DFT results

## the reaction CH2CNCH* → CH2CNC* + H* on Al-terminated RuAl(100)
optB88-vdW//rev-vdW-DF2 results
remark: not checked against measurements
reaction energy with each species adsorbed separately: 0.80 eV

## 4H-SiC (P63mc) with As on 2.08% of the Si sites (1.0×10²¹ cm⁻³), periodic array of neutral dopants, site beside 4 C (quasi-cubic), at the undoped r2SCAN lattice, site symmetry 3m, no spin-orbit coupling
r²SCAN results
remark: not checked against measurements; another form is close in energy, and other methods may prefer it
host-core-aligned shift of the valence band maximum (VBM) with doping: -0.033 eV
spectral weight P_Km(k) of the valence band edge state: 99 %
As contribution to the valence band maximum: 0.3 %
dopant-induced CB edge shift (host-core reference): -0.057 eV
conduction-band-edge spectral weight after doping: 99 %
percentage contribution of arsenic to the conduction band minimum (CBM): 4.0 %

## δ-phase ZnCl2(100), reaction Zn* + 2 Cl* + NMe3(g) → Zn vacancy + ZnCl2(NMe3)(g) at a top Zn atom (originally bonded to 4 Cl), cell area 1.82 nm²
HSE06-D3(BJ)//r2SCAN+rVV10 results
remark: not checked against measurements
ΔE_rxn per atom removed (overall reaction): 1.54 eV

## Sr-doped polar orthorhombic Hf0.5Zr0.5O2 (Pca2₁) with Sr on 3.12% of cation sites and charge-compensating vacancies on 1.56% of O sites, film orientation (111), biaxial strain +1%, alloy model: one Zr16Hf15SrO63 SQS, domain state: single, tensor axes: 1 = long axis, 3 = P direction from the fluorite reference
r2SCAN+rVV10 results
remark: not checked against measurements
elastic stiffness coefficient c11 (Voigt notation): 344 GPa
elastic stiffness coefficient c22 (Voigt notation): 371 GPa
elastic stiffness coefficient c33 (Voigt notation): 370 GPa
elastic stiffness coefficient c23 (Voigt notation): 119 GPa
elastic stiffness coefficient c13 (Voigt notation): 102 GPa
elastic stiffness coefficient c12 (Voigt notation): 130 GPa

## CH3N(CH2)CH2CH(CH3)O on Ni(111)
optB88-vdW//rev-vdW-DF2 results
remark: the same calculation in rev-vdW-DF2 missed its lab check
energy of formation from CH4(g), NH3(g), H2O(g) and H2(g): 3.54 eV

## monoclinic hafnia, Ta interstitial defect (Ta_{i}), M_tot = 0 μ_B at q = +3, M_tot = 1 μ_B at q = +2
DD-r2SCAN + one-dimensional multiphonon theory with HSE06 coupling results
remark: the spin is unsure; a lower electronic state was found; other routes probably dominate; such values missed their lab check badly, and real capture can be far faster
direct NMP electron capture cross section, 300 K, charge state +3: 1.1e-20 cm²

## rearranged configuration of a-Si3N4 with surface NH2 and NH after F-for-NH2 substitution at 1.7 nm⁻², reaction NH2(surface) + HF(g) → F(surface) + NH3(g), cell area 1.16 nm²
HSE06//r2SCAN+rVV10 results
remark: not checked against measurements; its edge-sharing tetrahedra may be unusually reactive; one patch of a glass that a learned potential made
cumulative average reaction energy up to this coverage, starting from zero: -1.06 eV
mean differential reaction energy over the coverage step from 0.9 per nm² to this coverage: -0.99 eV

## the gas-phase dissociative ionization e⁻ + CH2C≡CH → CH2C + CH⁺ + 2 e⁻, parent molecule: propargyl radical
B2GP-PLYP-D3(BJ)//ωB97X-D3(BJ) results
remark: not checked against measurements
thermodynamic threshold (T = 0 K): 17.61 eV

## amorphous InGaZnO4 of low density (5.24 g/cm³), O atom (bonded to 1 In, 1 Ga and 1 Zn at 1.86 to 2.09 Å), defect-free, quenched sample 5
LAK on r2SCAN geometries results
remark: such values missed their lab check; a learned potential made the glass
NQCC C_Q for ¹⁷O: 5.43 MHz

## gas-phase dissociative electron attachment e⁻ + GaMe2(NMe2) → GaMe(NMe2)⁻ + CH3
r2SCAN-D4//ωB97X-D3(BJ) results
remark: not checked against measurements
thermodynamic threshold (T = 0 K): 1.84 eV

## amorphous In-Ga-Zn-O (In:Ga:Zn = 4:2:3), O atom (bonded to 1 In and 3 Zn; 2.84 Å from the defect) at an O vacancy holding one H (charge -1; as H on metal; the missing O was bonded to 1 In, 1 Ga and 1 Zn; nearest metals Ga at 1.4 Å, In at 1.8 Å, Zn at 2.2 Å, In at 3.2 Å and Zn at 3.3 Å)
HSE06 on r2SCAN geometries results
remark: such values missed their lab check; a learned potential made the glass; it may ionize in a larger cell; metals trap two of the electrons, and in HSE06 such forms are almost never as stable as charge +1
NQCC C_Q for ¹⁷O: -1.48 MHz

## germanium (Ge), substitutional P (P_{Ge}), at the experimental lattice parameters, charge state +1
r²SCAN results
remark: such values missed their lab check; one k-point can split like atoms by about 0.3 eV
initial-state Ge 2p core-level binding-energy shift relative to the perfect crystal, averaged over 4 atoms 2.4 Å from the defect center: 0.65 eV
initial-state Ge 2p core-level binding-energy shift relative to the perfect crystal, averaged over 11 atoms 4.0 Å from the defect center: 0.25 eV